Calculated properties

CH3CH2OH* → CH3CHOH* + H* on Ru(0001) with 1.3 2,3-dimethylbutadiene molecules per nm² preadsorbed (1.59 nm² cell, dmbd: 2,3-dimethylbutadiene) was studied in optB88-vdW//rev-vdW-DF2 (remark: not checked against measurements), where its reaction energy E_rxn, non-interacting separate adsorbates equals 0.01 eV.